Calculated properties

formula  symmetry  system  method  calculated bandgap energy [eV]
Sr2AlO4  I4/mmm  -  rev-vdW-DF2  0.0
Ti2TaNb8  -  (001) thin film, roughly 12 angstroms thick, using the ordered phase's crystallographic axes, outermost niobium atoms replaced by scandium  r2SCAN  0.0
Rb3TaSe2Po2  Fmm2  -  HSE12  2.4
Y6PSe3S2  C2/m  -  HISS  0.0
NiCuTe  P4/nmm  -  HSE06  0.0
ZrIrGa2  Cmcm  -  r2SCAN  0.0
ZrTiPd  I4mm  -  r2SCAN  0.0
La2Sc3  R-3m  (11-20) surface, film 3.4 angstroms in thickness  PBEsol  0.0